{"formula": "CaCuOS", "sg": "Cmcm", "xc": "DFT (PBEsol)", "remark": "doubtful: it includes the strain energy of another functional's geometry", "E_f [eV/atom]": -1.4}